{"formula": "eta-Fe5Si3", "case": "Co on the Si site, 1 in every 12 substituted", "xc": "GGA-PBEsol", "substitution energy E_sub [eV]": 1.86}